Crystal	System	Theory	Remark	Thermodynamic transition level ε(+1/0) relative to the 4H-SiC valence band maximum [eV]	Thermodynamic transition level ε(0/-1) relative to the 4H-SiC valence band maximum [eV]
V on Si's site near the interface of SiO2 on the polar faces of 4H-SiC	1.3 Å into the 4H-SiC from interface 2, the C face, (000-1), of 4H-SiC against SiO2, at a site bonded to 4 C	HISS	one site in one model	0.88	2.22